Relaxed structures from a DFT study of the reaction Mo(C6H6)2* → Mo(C6H6)* + C6H6* on Si-terminated tetragonal MoSi2(112) precovered with 4.8 CH3 per nm²

They can include metastable forms and reference structures, such as a clean host or a free molecule. Learned potentials proposed many of the starting structures, and made any amorphous part.

A slab (C8H24Mo32Si80), relaxed in rev-vdW-DF2 with the first 64 atoms held:
144
Lattice="12.8556 0 0 -0.0108 12.8556 0 0 0 27.5" pbc="T T F"
Si 0.033 0.033 6
Si 6.461 0.033 6
Si 3.244 3.247 6
Si 9.672 3.247 6
Si 0.028 6.461 6
Si 6.456 6.461 6
Si 3.239 9.675 6
Si 9.667 9.675 6
Si 4.03 0.817 6.673
Si 10.458 0.817 6.673
Si 0.814 4.031 6.673
Si 7.242 4.031 6.673
Si 4.025 7.245 6.673
Si 10.453 7.245 6.673
Si 0.808 10.459 6.673
Si 7.236 10.459 6.673
Mo 1.63 1.631 7.321
Mo 8.058 1.631 7.321
Mo 4.841 4.845 7.321
Mo 11.269 4.845 7.321
Mo 1.624 8.059 7.321
Mo 8.052 8.059 7.321
Mo 4.836 11.273 7.321
Mo 11.263 11.273 7.321
Si 5.657 2.445 7.968
Si 12.085 2.445 7.968
Si 2.44 5.659 7.968
Si 8.868 5.659 7.968
Si 5.652 8.873 7.968
Si 12.079 8.873 7.968
Si 2.435 12.087 7.968
Si 8.863 12.087 7.968
Si 0.015 0.015 8.641
Si 6.443 0.015 8.641
Si 3.226 3.229 8.641
Si 9.654 3.229 8.641
Si 0.01 6.443 8.641
Si 6.438 6.443 8.641
Si 3.221 9.657 8.641
Si 9.649 9.657 8.641
Mo 4.042 0.829 9.289
Mo 10.47 0.829 9.289
Mo 0.826 4.043 9.289
Mo 7.253 4.043 9.289
Mo 4.037 7.257 9.289
Mo 10.465 7.257 9.289
Mo 0.82 10.471 9.289
Mo 7.248 10.471 9.289
Si 1.642 1.643 9.937
Si 8.069 1.643 9.937
Si 4.853 4.857 9.937
Si 11.281 4.857 9.937
Si 1.636 8.071 9.937
Si 8.064 8.071 9.937
Si 4.847 11.285 9.937
Si 11.275 11.285 9.937
Si 5.639 2.427 10.609
Si 12.066 2.427 10.609
Si 2.422 5.641 10.609
Si 8.85 5.641 10.609
Si 5.633 8.855 10.609
Si 12.061 8.855 10.609
Si 2.417 12.069 10.609
Si 8.845 12.069 10.609
Mo 0.013 0.01 11.25
Mo 6.436 0.011 11.249
Mo 3.212 3.212 11.235
Mo 9.653 3.226 11.242
Mo 6.449 6.455 11.232
Mo 3.219 9.658 11.239
Mo 0.005 6.448 11.251
Mo 9.654 9.652 11.258
Si 0.803 10.449 11.848
Si 4.025 0.813 11.864
Si 10.449 0.817 11.87
Si 0.812 4.022 11.864
Si 7.21 4.057 11.869
Si 4.053 7.211 11.869
Si 10.437 7.247 11.877
Si 7.231 10.443 11.878
Si 1.647 8.052 12.733
Si 11.252 11.287 12.745
Si 1.636 1.636 12.756
Si 8.062 1.648 12.754
Si 11.271 4.853 12.757
Si 8.01 8.013 12.771
Si 4.846 11.277 12.766
Si 4.961 4.962 13.024
Mo 5.628 2.421 13.119
Mo 12.059 2.422 13.124
Mo 2.415 5.627 13.118
Mo 8.842 5.613 13.133
Mo 5.611 8.843 13.132
Mo 8.829 12.066 13.12
Mo 12.047 8.836 13.166
Mo 2.401 12.055 13.153
Si 0.009 0.071 13.839
Si 6.47 0.052 13.829
Si 9.701 3.244 13.825
Si 3.27 3.278 13.796
Si 0.048 6.448 13.826
Si 3.26 9.676 13.819
Si 9.649 9.674 13.823
Si 6.566 6.572 14.275
Si 0.766 10.436 14.3
Si 3.989 0.805 14.469
Si 10.391 0.791 14.484
Si 7.267 3.926 14.456
Si 0.778 3.984 14.476
Si 10.476 7.111 14.499
Si 3.924 7.261 14.456
Si 7.159 10.469 14.49
C 6.82 6.833 16.172
C 7.243 3.626 16.343
C 3.608 7.249 16.34
C 3.958 0.761 16.372
C 10.4 0.758 16.389
C 0.769 3.968 16.38
H 7.86 6.617 16.448
C 10.581 7.172 16.406
C 7.189 10.573 16.398
H 7.452 2.555 16.501
H 2.539 7.471 16.487
H 6.572 7.864 16.451
H 2.943 1.002 16.725
H 1.029 2.958 16.736
H 6.241 3.834 16.75
H 12.61 4.204 16.741
H 11.514 7.66 16.726
H 7.705 11.488 16.726
H 4.194 12.6 16.718
H 10.649 12.6 16.732
H 9.394 0.999 16.766
H 4.673 1.476 16.806
H 11.121 1.477 16.805
H 1.48 4.693 16.802
H 3.806 6.249 16.756
H 6.17 6.162 16.751
H 10.543 6.151 16.819
H 9.732 7.741 16.816
H 7.718 9.705 16.82
H 6.16 10.576 16.793
H 7.988 4.224 16.887
H 4.209 7.992 16.882
